DFT results

compound	space group	case	functional	remark	Stokes shift of Ce³⁺ [eV]
LaOBr (lanthanum oxybromide)	No. 129	-	r²SCAN+U ΔSCF	-	0.45
LaSiO3F	No. 190	-	r²SCAN+U ΔSCF	in a strongly distorted host	0.59
Gd3Al4SiO11N	No. 22	site: Gd4	PBEsol ΔSCF	-	0.37